Calculated properties

Q: What does transition-state theory on r²SCAN+rVV10 (no better than guessing on published processes) give for the initial uptake of bis(ethylbenzene)molybdenum with no inhibitor on Mo(110) (bare) vs. amorphous Al2O3 (bare) (precursor partial pressure 10 Pa) (remark: this method missed its lab check on sticking probabilities; first steps on ideal surfaces, not a film's selectivity; one patch of a glass that a learned potential made; the limits are for a further step that takes 1 s or no time; this approach missed its lab check on selectivity; uptake on Mo(110) may be too high; uptake on bare Al2O3 is rough)?
A: The lower limit of the log₁₀ uptake-rate ratio, Mo(110) to bare Al2O3, at 150 °C is 0.0, the lower limit of the log₁₀ uptake-rate ratio, Mo(110) to bare Al2O3, at 250 °C is 0.0, the upper-bound log10 uptake-rate ratio, Mo(110) to bare Al2O3, at 150 °C is 5.5 and the upper-bound log10 uptake-rate ratio, Mo(110) to bare Al2O3, at 250 °C is 6.0.